First-principles data

HSE06 with PBE spin-orbit shift and PBE potential alignment predicts that a layer of Al2AsSb on −1%-strained GaIn3As4, starting with the cation plane (remark: positive if it keeps its carrier in the second material) has a valence band offset of 0.0210 eV and a CBO of 0.661 eV.
Our DFT code (r2SCAN) gives a layer of GaInP2 on +2.25%-strained Ga4PAs3, starting with the cation plane (remark: positive if it keeps its carrier in the second material) a valence band offset of 0.194 eV and a CBO of 0.185 eV.
Our DFT code (r2SCAN) gives a layer of InAs on +0.5%-strained Ga2AsSb, starting with the cation plane (remark: positive if it keeps its carrier in the second material) a valence band offset of 0.286 eV and a CBO of -0.313 eV.
VASP (PBE) gives InP on GaIn3As4 at −1.2% strain, cation first (remark: positive if it keeps its carrier in the second material) a valence band offset of 0.372 eV and a CBO of 0.480 eV.